Cu2GaAlTe4 (space group I-4) / r2SCAN+rVV10 / Debye sound velocity 2.45 km s⁻¹ / max. P-wave velocity VP over all directions 4.37 km s⁻¹ / min. single-crystal sound speed (all directions) 1.76 km s⁻¹ / polycrystalline acoustic impedance 23.2 MRayl / Cahill–Watson–Pohl κL,min at room temperature 0.50 W m-1 K-1
Li2Mg3Si2 (space group R3m) / r2SCAN+rVV10 / Debye sound velocity 5.35 km s⁻¹ / max. P-wave velocity VP over all directions 8.31 km s⁻¹ / min. single-crystal sound speed (all directions) 4.09 km s⁻¹ / polycrystalline acoustic impedance 14.4 MRayl / Cahill–Watson–Pohl κL,min at room temperature 1.14 W m-1 K-1
Lu17Al6MoO36 (space group P1) / r2SCAN / Debye sound velocity 3.38 km s⁻¹ / max. P-wave velocity VP over all directions 6.16 km s⁻¹ / min. single-crystal sound speed (all directions) 2.69 km s⁻¹ / polycrystalline acoustic impedance 49.3 MRayl / Cahill–Watson–Pohl κL,min at room temperature 1.07 W m-1 K-1
Ti3O5 (space group C2/m) / r2SCAN+rVV10 / Debye sound velocity 4.82 km s⁻¹ / max. P-wave velocity VP over all directions 10.39 km s⁻¹ / min. single-crystal sound speed (all directions) 3.69 km s⁻¹ / polycrystalline acoustic impedance 35.8 MRayl / Cahill–Watson–Pohl κL,min at room temperature 1.44 W m-1 K-1